First-principles data

HSE06 ΔSCF on r2SCAN+rVV10 geometries run on OH-terminated amorphous HfO2 (6.7 OH nm⁻²), surface Hf atom (bonded to 7 O, and to O of the adsorbate; 3.3 Å below the adsorbate-free surface's top heavy atom) beside reacted MeSO3H (split into CH3O3S (on Hf) and H (on O)), adsorption density 0.84 nm⁻² (remark: its lab check passed, but had no case like this; one small patch, and a learned potential made the glass; other products may be lower; less sure for a transition metal in a compound) finished: Hf 4f7/2 relative binding energy (substrate line set to zero) = 0.43 eV